Mg-Ir-Al compound Mg5Ir6Al (#71) by mBEEF => density of states within about 0.4 eV of the Fermi level 0.699 states/eV per atom
Cr2GaC MAX phase, -2% (0001) biaxial strain by r²SCAN => volume 10.7 Å³ per atom
ScNiNS (#123) by PBEsol => density of states within about 0.2 eV of the Fermi level 0.459 states/eV per atom, mean Fermi velocity 4.901 10⁵ m/s
C18H10Cl2N2O4 (#14), P = 6 GPa by LDA => calculated band gap 0.00 eV
lithium chromium telluride (LiCrTe2) (#164) by TASK => net magnetic moment 0.75 μB per atom
L12 PtCu3, -1% (110) biaxial strain by PET-MAD-S 1.6 (machine-learned potential) => energy relative to the unstrained cell 2.453 meV/atom, mean in-plane stress, positive in tension -3.179 GPa
MgVN2 (R-3m), spins alternating (11-20) planes by r²SCAN => density of states within about 0.4 eV of the Fermi level 0.476 states/eV per atom, largest spin moment on one atom 0.518 μB, energy relative to the ferromagnetic start 81.18 meV per V atom
titanium tantalum thallium carbide (Ti3TaTl2C2) (#156) by HISS+SOC => calculated band gap 0.00 eV
TaIrGe (F-43m) by r²SCAN => volume 17.9 Å³ per atom
NbRh2 (I4/mmm) by r²SCAN => density of states within about 0.2 eV of the Fermi level 0.942 states/eV per atom, mean Fermi velocity 4.931 10⁵ m/s, shear modulus (Hill average) 79.45 GPa, Young's modulus (Hill average) 214.3 GPa, elastic constant C11 383.0 GPa, elastic constant C12 122.5 GPa
Cu3Au-type PtNi3, ferromagnetic (111) planes stacked antiferromagnetically by HSE06 => net magnetic moment 0.00 μB per atom [experiment: PtNi3 (Cu3Au type (L1_2), ordered, Pm-3m): saturation moment per atom 0.38 μB (annealed, ordered; extrapolated to 0 K)]
Ir-Pd compound Ir3Pd5 (#65) by vdW-DF2 => calculated band gap 0.00 eV